1. BaLa4Bi4Te (I4/mmm): r²SCAN mass density 7.20 g/cm^3, energy relative to the most stable decomposition products 37 meV/atom, energy of cohesion 4.35 eV per atom, density of states at the Fermi level 0.023 per eV per atom
2. Ca2ThMoO6 (P21): r2SCAN+U formation enthalpy -3.2 eV per atom
3. BaSn3S4 (R3m): HSE06 theoretical smallest direct band-gap energy Eg,dir 0.62 eV
4. Cr2(CN2)3 (R-3c): r²SCAN (remark: the magnetic order is undecided) maximum local magnetic moment 2.48 μ_B, magnetization 0.57 T